Calculated properties

With RPBE on rescaled r2SCAN geometries, we obtain for an isolated [111] wire in vacuum, 2 nm in diameter, of cubic IrAl (Pm-3m, no. 221) (122 atoms per unit cell, composition Al$_{61}$Ir$_{61}$) (remark: not checked against measurements) an excess energy over the bulk crystal (0 K) of 0.324 eV/atom and an excess energy per nominal surface area (0 K) of 1.89 J/m². With RPBE on rescaled PBEsol geometries, we obtain for a free-standing (11-20) slab, 1.1 nm thick, of hexagonal Co (P6$_{3}$/mmc, no. 194) (9-layer slab) (remark: not checked against measurements) an excess energy over the bulk crystal (0 K) of 0.267 eV/atom and an excess energy per nominal surface area (0 K) of 2.18 J/m². With RPBE on rescaled r2SCAN geometries, we obtain for a free-standing (001) slab, 1.29 nm thick, of tetragonal Pt$_{2}$Si (I4/mmm, no. 139) (atomic layers: 9, termination: Si on both faces) (remark: not checked against measurements) an excess energy over the bulk crystal (0 K, surplus atoms referred to diamond Si) of 0.126 eV/atom and an excess energy per nominal surface area (0 K, surplus atoms referred to diamond Si) of 0.82 J/m². With RPBE on rescaled r2SCAN geometries, we obtain for an isolated [111] wire in vacuum, 0.59 nm in diameter, of cubic Mo$_{3}$Si (Pm-3n, no. 223) (16 atoms per unit cell, composition Mo$_{12}$Si$_{4}$) (remark: not checked against measurements) an excess energy over the bulk crystal (0 K) of 1.625 eV/atom and an excess energy per nominal surface area (0 K) of 2.60 J/m².